Calculated properties

Within r2SCAN+rVV10, a magnesium adatom on molybdenum (100) (remark: this method missed its lab check on barriers; the slab's magnetism may be an artefact) is found to have a hopping barrier along the easiest diffusion direction of 0.458 eV.
Within binary-encounter-Bethe (BEB) theory on G0W0 levels//ωB97X-D3(BJ), gaseous AlH2(NHMe) (name: dihydrido(methylamido)aluminium) (remark: not checked against measurements) is found to have a total EI cross section (10 eV) of 0.0802 Å², a total EI cross section (12 eV) of 0.472 Å², a total EI cross section (15 eV) of 1.64 Å², a total EI cross section (20 eV) of 4.01 Å², a total EI cross section (30 eV) of 7.11 Å² and a total EI cross section (50 eV) of 9.33 Å².
gaseous CH3CHFCH3 (name: 2-fluoropropane) was studied in G0W0@ωB97X-D3(BJ)//ωB97X-D3(BJ), where its ionization energy of occupied level 7, counted from the highest, degenerate levels grouped equals 16.2 eV, its ionization energy of occupied level 8, counted from the highest, degenerate levels grouped equals 16.4 eV and its ionization energy of occupied level 9, counted from the highest, degenerate levels grouped equals 17.5 eV.
Within LDA, Zn-Hf co-doped wurtzite GaN with 16.7% Zn and 16.7% Hf on the cation sites ((0001) film at +2% biaxial strain, one quasi-random Ga32Zn8Hf8N48 cell, lowest unconstrained path found for polarization reversal in 48 formula units) (remark: not checked against measurements) is found to have a barrier height for polarization switching of 80.5 meV per formula unit.
An O atom (neighbours Zn at 1.89 Å (which has 4 O), Zn at 1.95 Å (4 O), Zn at 1.98 Å (4 O), Zn at 2.05 Å (4 O); 3.9 Å from the defect) at an O vacancy (charge +2; the missing O was bonded to 2 In and 2 Zn; nearest metals In at 2.2 Å, Zn at 2.2 Å, In at 2.4 Å, Zn at 2.5 Å and Zn at 3.2 Å) in amorphous ternary oxide containing indium and zinc in a mole ratio of 1 to 5 was studied in r²SCAN (remark: not checked against measurements; a learned potential made the glass; the structure isn't a minimum in HSE06; without the cell's charged background, about 0.2 eV higher per unit of positive charge; with the core hole its sign may differ), where its O 1s binding energy shift in the initial-state approximation, relative to the O mean in the pristine film equals -0.01 eV and its defect-induced initial-state shift in the O 1s binding energy of the same atom equals 0.81 eV.
Within PBE0-D3(BJ)/SMD//B3LYP-D4, the aqueous oxidation of the Si-P bond of SiH2(OH)-PH2 (a cluster model of phosphorus-doped silicon) by peracetic acid with HF (3 further explicit waters, etchant at 1 mol/L, its parts already together, multistep oxidation) (remark: this method missed its lab check; a lower path may exist) is found to have a free energy of activation ΔG_act (25 °C, max. rise from reactants or any prior minimum) of 75.3 kJ/mol and a log10 of the Eyring rate constant per bond (s⁻¹) at 25 °C and 1 M preassociated etchant of -0.4.
the gas-phase protolysis Ru(Me-amd)2(CO)2 + (CH3)3CNH2 → Ru((CH3)3CNH)(Me-amd)(CO)2 + HMe-amd (HMe-amd: N,N'-dimethylacetamidine, Me-amd: N,N'-dimethylacetamidinate) was studied in transition-state theory with Eckart tunneling on r2SCAN-D4//ωB97X-D3(BJ) (ωB97X-V for some structures) (remark: the same calculation in ωB97M-V missed its lab check on rates; in ωB97M-V at 300 °C it's limited by the products' separation, so only an upper bound; overstated, as the saddle lies below the reactants; a second search found a slower path, over a saddle), where its decadic logarithm of the reaction rate constant in cm³ per molecule per second at 100 °C in the high-pressure limit equals -21.8, its decadic logarithm of the reaction rate constant in cm³ per molecule per second at 200 °C in the high-pressure limit equals -18.9, its decadic logarithm of the reaction rate constant in cm³ per molecule per second at 300 °C in the high-pressure limit equals -17.0 and its decadic logarithm of the reaction rate constant in cm³ per molecule per second at 400 °C in the high-pressure limit equals -15.6.
Within r2SCAN ΔSCF on r2SCAN+rVV10 geometries, a surface As atom (bonded to 3 Ga, and to B of the adsorbate; 0.2 Å below the adsorbate-free surface's top heavy atom) beside intact adsorbed BF3 on clean GaAs(110) (coverage 0.74 per nm²) (remark: its lab check passed, but had no case like this) is found to have an arsenic 3d5/2 core-electron binding energy shift (ΔCEBE) from the same level in the substrate of 0.13 eV, an initial-state contribution to the substrate-referenced arsenic 3d5/2 binding-energy shift of -0.07 eV and a final-state component of the As 3d5/2 CLS (referenced to the substrate line) of 0.20 eV.
the gas-phase insertion MoHCp(CO)3 + SiH2 → Mo(SiH3)Cp(CO)3 was studied in transition-state theory with Eckart tunneling on ωB97M-V//ωB97X-D3(BJ) (remark: this method missed its lab check on rates; a lower saddle may exist; one step's saddle wasn't found in DFT; overstated, as the saddle lies below the reactants; may be far slower at low pressure), where its common logarithm of the limiting high-pressure reaction probability per collision at 100 °C equals 0.0, its common logarithm of the limiting high-pressure reaction probability per collision at 200 °C equals -0.1, its common logarithm of the limiting high-pressure reaction probability per collision at 300 °C equals -0.4 and its common logarithm of the limiting high-pressure reaction probability per collision at 400 °C equals -0.9.
Within transition-state theory with Eckart tunneling on ωB97M-V//ωB97X-D3(BJ), the gas-phase reaction SnCl₂ + CH₃C(O)OH → Sn(CH₃C(O)O)Cl + HCl (remark: this method missed its lab check on rates) is found to have a decadic logarithm of the reaction rate constant in cm³ per molecule per second at 100 °C in the high-pressure limit of -14.6, a decadic logarithm of the reaction rate constant in cm³ per molecule per second at 200 °C in the high-pressure limit of -14.6, a decadic logarithm of the reaction rate constant in cm³ per molecule per second at 300 °C in the high-pressure limit of -14.6 and a decadic logarithm of the reaction rate constant in cm³ per molecule per second at 400 °C in the high-pressure limit of -14.5.
Within HSE06 ΔSCF on r2SCAN+rVV10 geometries, a C atom (bonded to 2 O and C) of intact adsorbed acetic acid on hydroxylated (001) surface of monoclinic HfO₂ with 7.6 bridging OH groups per nm² (coverage 0.95 per nm²) (remark: not checked against measurements; at best metastable, as a reacted form is lower; less sure, as electrons probably drifted into a level that the hole pulls down) is found to have a C 1s CLS vs. the C site with 2 O and one C as bonded neighbors in gas-phase AcOH of -0.52 eV.
Within HSE06//r2SCAN+rVV10, initially bare Si(111), with adatoms and rest atoms (2×2), after adsorbing 3.9 HBr per nm² (1.53 nm² cell) (remark: a rebuilt layer, which a real surface needn't reach; r2SCAN+rVV10 missed its lab check on level shifts) is found to have a highest occupied state of the slab's upper half relative to the vacuum level of -5.74 eV and a conduction band edge of the slab's upper half on the absolute (vacuum) scale of -4.08 eV.